DFT results

Task: estimate the r²SCAN result for Zr migration by the vacancy mechanism in CuAl2 (I4/mcm) (on Al's site, paired with a vacancy of Al) (remark: not checked against measurements).
Answer: binding energy of the solute–vacancy pair (positive values mean binding) 1.29 eV